{"formula": "lithium metagermanate (Li₂GeO₃)", "sg": "Imm2", "xc": "RPA@r²SCAN", "enthalpy of formation [eV per atom]": -2.2}
{"formula": "CoAl₇", "sg": "Fm-3m", "xc": "hybrid DFT (HSE06)", "remark": "doubtful: it includes the strain energy of another functional's geometry", "enthalpy of formation [eV per atom]": 0.0}
{"formula": "SnGeO3", "sg": "P21/m", "xc": "r²SCAN+D3(BJ)", "remark": "doubtful: it relaxed to a cell whose proportions differ from the given one's by over 8%", "enthalpy of formation [eV per atom]": -1.6}
{"formula": "CuCo2Sn2", "sg": "Pmma", "xc": "mBEEF", "remark": "doubtful: it includes the strain energy of another functional's geometry", "enthalpy of formation [eV per atom]": -0.1}
{"formula": "Mg₅ZnS₂Te₄", "sg": "P3m1", "xc": "hybrid DFT (HSE06)", "enthalpy of formation [eV per atom]": -1.1}
{"formula": "CdIrNiGa", "sg": "F-43m", "xc": "vdW-DF-C09", "enthalpy of formation [eV per atom]": -0.1}
{"formula": "Ru₃CoAl₄", "sg": "Cmmm", "xc": "hybrid DFT (HSE06)", "remark": "doubtful: it includes the strain energy of another functional's geometry", "enthalpy of formation [eV per atom]": -0.8}
{"formula": "Au₂GaPb₂", "sg": "Cmc2₁", "xc": "hybrid DFT (HSE06)", "enthalpy of formation [eV per atom]": -0.1}
{"formula": "Li₃MgO", "sg": "Pm-3m", "xc": "DFT-PBEsol", "enthalpy of formation [eV per atom]": -0.8}
{"formula": "ZrTeHI", "sg": "R3m", "xc": "DFT (LDA)", "enthalpy of formation [eV per atom]": -1.1}
{"formula": "Ba₂LuBiO₆", "sg": "Fm-3m", "xc": "hybrid DFT (HSE06)", "enthalpy of formation [eV per atom]": -2.5}
{"formula": "InBAs₂", "sg": "R3m", "xc": "RPA@r²SCAN", "enthalpy of formation [eV per atom]": 0.2}
{"formula": "CuGe2SSe2", "sg": "P3m1", "xc": "hybrid DFT (HSE06)", "remark": "doubtful: it includes the strain energy of another functional's geometry", "enthalpy of formation [eV per atom]": -0.1}
{"formula": "TiGeSe", "sg": "P4/nmm", "xc": "BEEF-vdW", "enthalpy of formation [eV per atom]": -0.7}
{"formula": "KMg3CdP3", "sg": "Pmm2", "xc": "DFT (LDA)", "remark": "doubtful: it includes the strain energy of another functional's geometry", "enthalpy of formation [eV per atom]": -0.5}
{"formula": "Cs₂KRhF₆", "sg": "Fm-3m", "xc": "hybrid DFT (HSE06)", "enthalpy of formation [eV per atom]": -2.6}